* LaCo₂Ga₅ in Immm, #71: PET-OMat-S (machine-learned potential) K0 85 GPa
* InGaAlAs₃ in P3m1, #156: PET-MAD-S 1.6 (machine-learned potential) K0 62 GPa